{"formula": "ZB AlN containing 4.17% gallium and 4.17% lanthanum (cation basis)", "case": "unstressed, disorder represented by a single Al₄₄Ga₂La₂N₄₈ quasirandom cell", "xc": "r²SCAN+rVV10", "average Bader charge per Al atom [e]": 2.49, "average Bader charge per La atom [e]": 1.79, "average Bader charge per Ga atom [e]": 1.62, "average Bader charge per N atom [e]": -2.42}
{"formula": "antipolar o-Hf₀.₅Zr₀.₅O₂ (Pbca) containing 6.25% Al and 3.12% Ti on a cation basis plus compensating V_O on 1.56% of the O sublattice", "case": "unstressed, disorder represented by a single Zr₁₅Hf₁₄Al₂TiO₆₃ quasirandom cell", "xc": "r²SCAN+rVV10", "average Bader charge per Al atom [e]": 2.60, "average Bader charge per Hf atom [e]": 2.73, "average Bader charge per Zr atom [e]": 2.69, "average Bader charge per Ti atom [e]": 2.31, "average Bader charge per O atom [e]": -1.36}
{"formula": "ZB AlN containing 12.5% strontium and 12.5% hafnium (cation basis)", "case": "unstressed, disorder represented by a single Al₃₆Sr₆Hf₆N₄₈ quasirandom cell", "xc": "r²SCAN+rVV10", "average Bader charge per Al atom [e]": 2.48, "average Bader charge per Hf atom [e]": 2.28, "average Bader charge per Sr atom [e]": 1.40, "average Bader charge per N atom [e]": -2.32}
{"formula": "wurtzite AlN with In on 8.33% of the cation sites and Gd on 8.33% of the cation sites", "case": "stress-free, one quasi-random Al40In4Gd4N48 cell", "xc": "r²SCAN+rVV10", "average Bader charge per Al atom [e]": 2.49, "average Bader charge per In atom [e]": 1.55, "average Bader charge per Gd atom [e]": 1.85, "average Bader charge per N atom [e]": -2.36}
{"formula": "ZB AlN containing 12.5% indium and 12.5% yttrium (cation basis)", "case": "unstressed, disorder represented by a single Al₃₆In₆Y₆N₄₈ quasirandom cell", "xc": "r²SCAN+rVV10", "average Bader charge per Al atom [e]": 2.48, "average Bader charge per Y atom [e]": 1.96, "average Bader charge per In atom [e]": 1.48, "average Bader charge per N atom [e]": -2.29}
{"formula": "(Ca, Sn)-codoped AlN in the rocksalt structure (12.5% and 12.5% of cation sites, respectively)", "case": "unstressed, disorder represented by a single Al₃₆Ca₆Sn₆N₄₈ quasirandom cell", "xc": "r²SCAN+rVV10", "average Bader charge per Al atom [e]": 2.52, "average Bader charge per Sn atom [e]": 2.20, "average Bader charge per Ca atom [e]": 1.39, "average Bader charge per N atom [e]": -2.34}
{"formula": "ZB AlN containing 12.5% strontium and 12.5% zirconium (cation basis)", "case": "unstressed, disorder represented by a single Al₃₆Sr₆Zr₆N₄₈ quasirandom cell", "xc": "r²SCAN+rVV10", "average Bader charge per Al atom [e]": 2.48, "average Bader charge per Zr atom [e]": 2.24, "average Bader charge per Sr atom [e]": 1.40, "average Bader charge per N atom [e]": -2.31}
{"formula": "tetragonal polymorph of Hf₀.₅Zr₀.₅O₂ (P42/nmc) with 6.25% of its cation sites taken by Al and 6.25% by Ta", "case": "εxx = εyy = 0% referred to the polar phase's (001) plane, this phase's own lowest-energy orientation, one SQS realization, Hf₁₄Zr₁₄Al₂Ta₂O₆₄", "xc": "r²SCAN+rVV10", "remark": "the tetragonal cell is distorted, and is tetragonal only on average", "average Bader charge per Al atom [e]": 2.59, "average Bader charge per Hf atom [e]": 2.73, "average Bader charge per Zr atom [e]": 2.69, "average Bader charge per Ta atom [e]": 3.04, "average Bader charge per O atom [e]": -1.36}